Computed values

Formula, Case, Theory, Remark, Result
isolated neutral C–As diatomic system, "lowest electronic state found, head-on collision, by centre-of-mass energy", scalar-relativistic r2SCAN, not checked against measurements, distance of closest approach (at 1 eV) 1.303 Å; distance of closest approach (at 3 eV) 1.260 Å; distance of closest approach (at 10 eV) 1.159 Å; distance of closest approach (at 30 eV) 1.002 Å; distance of closest approach (at 100 eV) 0.769 Å; distance of closest approach (at 300 eV) 0.556 Å
isolated neutral N–Zn diatomic system, "lowest electronic state found, head-on collision, by centre-of-mass energy", scalar-relativistic r2SCAN, not checked against measurements, distance of closest approach (at 1 eV) 1.550 Å; distance of closest approach (at 3 eV) 1.400 Å; distance of closest approach (at 10 eV) 1.205 Å; distance of closest approach (at 30 eV) 0.996 Å; distance of closest approach (at 100 eV) 0.748 Å; distance of closest approach (at 300 eV) 0.551 Å
isolated neutral Ni–Br diatomic system, "lowest electronic state found, head-on collision, by centre-of-mass energy", scalar-relativistic MP2, not checked against measurements, distance of closest approach (at 1 eV) 1.631 Å; distance of closest approach (at 3 eV) 1.566 Å; distance of closest approach (at 10 eV) 1.426 Å; distance of closest approach (at 30 eV) 1.233 Å; distance of closest approach (at 100 eV) 0.996 Å; distance of closest approach (at 300 eV) 0.794 Å
isolated neutral Rb–Sr diatomic system, "lowest electronic state found, head-on collision, by centre-of-mass energy", scalar-relativistic r2SCAN, not checked against measurements, distance of closest approach (at 1 eV) 2.962 Å; distance of closest approach (at 3 eV) 2.408 Å; distance of closest approach (at 10 eV) 1.934 Å; distance of closest approach (at 30 eV) 1.563 Å; distance of closest approach (at 100 eV) 1.199 Å; distance of closest approach (at 300 eV) 0.898 Å
isolated neutral Be–Si diatomic system, "lowest electronic state found, head-on collision, by centre-of-mass energy", scalar-relativistic r2SCAN, not checked against measurements, distance of closest approach (at 1 eV) 1.567 Å; distance of closest approach (at 3 eV) 1.459 Å; distance of closest approach (at 10 eV) 1.222 Å; distance of closest approach (at 30 eV) 0.909 Å; distance of closest approach (at 100 eV) 0.621 Å; distance of closest approach (at 300 eV) 0.4232 Å
isolated neutral K–I diatomic system, "lowest electronic state found, head-on collision, by centre-of-mass energy", scalar-relativistic LDA, not checked against measurements, distance of closest approach (at 1 eV) 2.098 Å; distance of closest approach (at 3 eV) 2.000 Å; distance of closest approach (at 10 eV) 1.784 Å; distance of closest approach (at 30 eV) 1.490 Å; distance of closest approach (at 100 eV) 1.162 Å; distance of closest approach (at 300 eV) 0.865 Å
isolated neutral Xe–Ta diatomic system, "lowest electronic state found, head-on collision, by centre-of-mass energy", scalar-relativistic r2SCAN, "not checked against measurements; lacks spin-orbit coupling, which matters here", distance of closest approach (at 1 eV) 2.447 Å; distance of closest approach (at 3 eV) 2.197 Å; distance of closest approach (at 10 eV) 1.900 Å; distance of closest approach (at 30 eV) 1.610 Å; distance of closest approach (at 100 eV) 1.289 Å
an isolated pair of neutral Ar and Hf atoms, "lowest electronic state found, head-on collision, by centre-of-mass energy", scalar-relativistic r2SCAN, not checked against measurements, distance of closest approach (at 300 eV) 0.830 Å; distance of closest approach (at 1000 eV) 0.591 Å; distance of closest approach (at 3000 eV) 0.4205 Å
isolated neutral He–Mo diatomic system, "lowest electronic state found, head-on collision, by centre-of-mass energy", scalar-relativistic r2SCAN, not checked against measurements, distance of closest approach (at 1 eV) 1.831 Å; distance of closest approach (at 3 eV) 1.499 Å; distance of closest approach (at 10 eV) 1.170 Å; distance of closest approach (at 30 eV) 0.904 Å; distance of closest approach (at 100 eV) 0.639 Å; distance of closest approach (at 300 eV) 0.4435 Å
isolated neutral Ni–Cs diatomic system, "lowest electronic state found, head-on collision, by centre-of-mass energy", scalar-relativistic ωB97M-V, not checked against measurements, distance of closest approach (at 1 eV) 1.945 Å; distance of closest approach (at 3 eV) 1.785 Å; distance of closest approach (at 10 eV) 1.573 Å; distance of closest approach (at 30 eV) 1.348 Å; distance of closest approach (at 100 eV) 1.090 Å; distance of closest approach (at 300 eV) 0.869 Å
isolated neutral S–Tl diatomic system, "lowest electronic state found, head-on collision, by centre-of-mass energy", scalar-relativistic MP2, not checked against measurements, distance of closest approach (at 300 eV) 0.849 Å; distance of closest approach (at 1000 eV) 0.610 Å
isolated neutral Ba–Pt diatomic system, "lowest electronic state found, head-on collision, by centre-of-mass energy", scalar-relativistic PBE0, not checked against measurements, distance of closest approach (at 300 eV) 1.026 Å; distance of closest approach (at 1000 eV) 0.775 Å; distance of closest approach (at 3000 eV) 0.571 Å
isolated neutral Mn–Nb diatomic system, "lowest electronic state found, head-on collision, by centre-of-mass energy", scalar-relativistic PBE0, not checked against measurements, distance of closest approach (at 1000 eV) 0.590 Å; distance of closest approach (at 3000 eV) 0.4088 Å
an isolated pair of neutral Se and Au atoms, "lowest electronic state found, head-on collision, by centre-of-mass energy", scalar-relativistic CCSD(T), not checked against measurements, distance of closest approach (at 1 eV) 1.853 Å; distance of closest approach (at 3 eV) 1.773 Å; distance of closest approach (at 10 eV) 1.617 Å; distance of closest approach (at 30 eV) 1.416 Å; distance of closest approach (at 100 eV) 1.166 Å; distance of closest approach (at 300 eV) 0.936 Å
isolated neutral Cl–Ga diatomic system, "lowest electronic state found, head-on collision, by centre-of-mass energy", scalar-relativistic LDA, not checked against measurements, distance of closest approach (at 1000 eV) 0.504 Å; distance of closest approach (at 3000 eV) 0.334 Å
isolated neutral Be–C diatomic system, "lowest electronic state found, head-on collision, by centre-of-mass energy", scalar-relativistic CCSD(T), not checked against measurements, distance of closest approach (at 1000 eV) 0.1585 Å; distance of closest approach (at 3000 eV) 0.0754 Å
isolated neutral Zn–Mo diatomic system, "lowest electronic state found, head-on collision, by centre-of-mass energy", scalar-relativistic PBE0, not checked against measurements, distance of closest approach (at 1 eV) 2.142 Å; distance of closest approach (at 3 eV) 1.937 Å; distance of closest approach (at 10 eV) 1.640 Å; distance of closest approach (at 30 eV) 1.354 Å; distance of closest approach (at 100 eV) 1.066 Å; distance of closest approach (at 300 eV) 0.825 Å
isolated neutral Fe–Hg diatomic system, "lowest electronic state found, head-on collision, by centre-of-mass energy", scalar-relativistic CCSD(T), not checked against measurements, distance of closest approach (at 300 eV) 0.881 Å
an isolated pair of neutral Ge and Tl atoms, "lowest electronic state found, head-on collision, by centre-of-mass energy", scalar-relativistic CCSD(T), "not checked against measurements; lacks spin-orbit coupling, which matters here", distance of closest approach (at 1 eV) 2.016 Å; distance of closest approach (at 3 eV) 1.889 Å; distance of closest approach (at 10 eV) 1.670 Å; distance of closest approach (at 30 eV) 1.434 Å; distance of closest approach (at 100 eV) 1.167 Å
isolated neutral P–Sn diatomic system, "lowest electronic state found, head-on collision, by centre-of-mass energy", scalar-relativistic ωB97M-V, not checked against measurements, distance of closest approach (at 1 eV) 1.791 Å; distance of closest approach (at 3 eV) 1.712 Å; distance of closest approach (at 10 eV) 1.551 Å; distance of closest approach (at 30 eV) 1.326 Å; distance of closest approach (at 100 eV) 1.038 Å; distance of closest approach (at 300 eV) 0.800 Å
isolated neutral Tc–Tc atom pair, "lowest electronic state found, head-on collision, by centre-of-mass energy", scalar-relativistic r2SCAN, not checked against measurements; r2SCAN's free Tc atom has a configuration that isn't the lowest in CCSD(T), distance of closest approach (at 1 eV) 1.625 Å; distance of closest approach (at 3 eV) 1.575 Å; distance of closest approach (at 10 eV) 1.470 Å; distance of closest approach (at 30 eV) 1.319 Å; distance of closest approach (at 100 eV) 1.109 Å; distance of closest approach (at 300 eV) 0.903 Å
isolated neutral Si–Tl diatomic system, "lowest electronic state found, head-on collision, by centre-of-mass energy", scalar-relativistic ωB97M-V, not checked against measurements, distance of closest approach (at 300 eV) 0.832 Å; distance of closest approach (at 1000 eV) 0.587 Å; distance of closest approach (at 3000 eV) 0.409 Å
an isolated pair of neutral Nb and I atoms, "lowest electronic state found, head-on collision, by centre-of-mass energy", scalar-relativistic LDA, not checked against measurements, distance of closest approach (at 1 eV) 1.979 Å; distance of closest approach (at 3 eV) 1.907 Å; distance of closest approach (at 10 eV) 1.748 Å; distance of closest approach (at 30 eV) 1.533 Å; distance of closest approach (at 100 eV) 1.240 Å; distance of closest approach (at 300 eV) 0.964 Å
isolated neutral Ta–Tl diatomic system, "lowest electronic state found, head-on collision, by centre-of-mass energy", scalar-relativistic r2SCAN, "not checked against measurements; lacks spin-orbit coupling, which matters here", distance of closest approach (at 1 eV) 2.172 Å; distance of closest approach (at 3 eV) 2.052 Å; distance of closest approach (at 10 eV) 1.830 Å; distance of closest approach (at 30 eV) 1.571 Å; distance of closest approach (at 100 eV) 1.276 Å